1. gaseous SiCl3(SH)⁻, doublet, anion of: trichloro(sulfanyl)silane: ωB97X-D3(BJ) Hirshfeld charge on the Si atom 0.12 e, least positive Hirshfeld charge on one Cl atom -0.35 e, most positive Hirshfeld charge on one Cl atom -0.24 e, Hirshfeld charge on the sulfanyl ligand -0.20 e, Hirshfeld spin population on the Si atom 0.54, lowest Hirshfeld spin population on one Cl atom 0.05
2. gaseous SiH(NEt2)2, name: bis(diethylamido)hydridosilicon: ωB97X-D3(BJ) Hirshfeld charge on the Si atom 0.25 e, Hirshfeld charge on the lone H on the central Si -0.09 e, least positive Hirshfeld charge on one diethylamido ligand -0.10 e, most positive Hirshfeld charge on one diethylamido ligand -0.06 e, Hirshfeld spin population on the Si atom 0.66, Hirshfeld spin population on the lone H on the central Si 0.08
3. gaseous SiF2(NCO), name: difluoro(isocyanato)silicon: ωB97X-D3(BJ) Hirshfeld charge on the Si atom 0.53 e, Hirshfeld charge on each F atom -0.18 e, Hirshfeld charge on the isocyanato ligand -0.16 e, Hirshfeld spin population on the Si atom 0.75, Hirshfeld spin population on each F atom 0.07, Hirshfeld spin population on the isocyanato ligand 0.12
4. gaseous Si(NEt2)(OMe)3, name: (diethylamino)trimethoxysilane: ωB97X-D3(BJ) Hirshfeld charge on the Si atom 0.52 e, Hirshfeld charge on the diethylamido ligand -0.08 e, Hirshfeld charge on each methoxo ligand -0.15 e
5. gaseous SiH2(nBu), name: butyldihydridosilicon: ωB97X-D3(BJ) Hirshfeld charge on the Si atom 0.21 e, Hirshfeld charge on each lone H on the central Si -0.08 e, Hirshfeld charge on the butyl ligand -0.05 e, Hirshfeld spin population on the Si atom 0.80, Hirshfeld spin population on each lone H on the central Si 0.05, Hirshfeld spin population on the butyl ligand 0.11
6. gaseous SiHMe(OEt), name: ethoxohydrido(methyl)silicon: ωB97X-D3(BJ) Hirshfeld charge on the Si atom 0.29 e, Hirshfeld charge on the lone H on the central Si -0.09 e, Hirshfeld charge on the methyl ligand -0.06 e, Hirshfeld charge on the ethoxo ligand -0.14 e, Hirshfeld spin population on the Si atom 0.74, Hirshfeld spin population on the lone H on the central Si 0.07
7. gaseous SiCl2(CO)⁺, doublet, cation of: carbonyldichlorosilicon: ωB97X-D3(BJ) Hirshfeld charge on the Si atom 0.50 e, Hirshfeld charge on each Cl atom 0.07 e, Hirshfeld charge on the carbonyl ligand 0.36 e, Hirshfeld spin population on the Si atom 0.64, Hirshfeld spin population on each Cl atom 0.12, Hirshfeld spin population on the carbonyl ligand 0.11
8. gaseous SiF⁻, triplet, anion of: fluorosilylidyne radical: ωB97X-D3(BJ) Hirshfeld charge on the Si atom -0.68 e, Hirshfeld charge on the F atom -0.32 e, Hirshfeld spin population on the Si atom 1.88, Hirshfeld spin population on the F atom 0.12